- reaction Si(CH3)(OC(CF3)(CHC(CF3)(O)))* → hfac* + SiCH3* on Ir(111), hfac: hexafluoroacetylacetonate: harmonic transition-state theory on r²SCAN+rVV10//rev-vdW-DF2 (remark: the same calculation in rev-vdW-DF2 missed its lab check on barriers) log₁₀ of the forward rate constant k_f (s⁻¹) at 200 °C 6.1, log₁₀ of the forward rate constant k_f (s⁻¹) at 300 °C 7.4, log₁₀ of the forward rate constant k_f (s⁻¹) at 400 °C 8.4, log10 of the reverse reaction rate per site in s⁻¹ at unit coverages and 300 °C 8.8